Calculated properties

* ScMn2CP [Cmcm]: DFT (r2SCAN) mean Sc Bader volume 10.2 Å3, mean Mn Bader volume 10.7 Å3, mean C Bader volume 13.7 Å3, mean P Bader volume 17.8 Å3
* Ca2AgAu3Al4 [P-4m2]: DFT (r2SCAN) mean Ca Bader volume 14.4 Å3, mean Ag Bader volume 25.4 Å3, mean Au Bader volume 35.7 Å3, mean Al Bader volume 10.0 Å3
* Pd3Au2Bi [Cmmm]: DFT (r2SCAN) mean Pd Bader volume 16.4 Å3, mean Au Bader volume 18.5 Å3, mean Bi Bader volume 18.9 Å3
* Mg4Ru2GeSi [P-6m2]: DFT (r2SCAN) mean Mg Bader volume 6.6 Å3, mean Ru Bader volume 33.7 Å3, mean Ge Bader volume 22.3 Å3, mean Si Bader volume 21.1 Å3